Compound; Symmetry; System; Method; Density of states within about 0.4 eV of the Fermi level [states/eV per atom]; Energy relative to the unstrained cell [meV/atom]; Uniaxial stress, positive in tension [GPa]
Nb2MoReS8; Pmm2; +0.8% uniaxial strain along [100]; GFN1-xTB (tight binding); 0.361; 0.445; 0.976